DFT results

* OSb2Se2 (space group C2/m, #12): HSE assured electron DOS mass m_de calculated with the HSE06 hybrid functional 1.14 mₑ, minimum direct CB1–CB2 splitting near the CBM (HSE06, up to 5 eV) 0.61 eV, HSE06 electron effective mass averaged in the layer plane 2.07 mₑ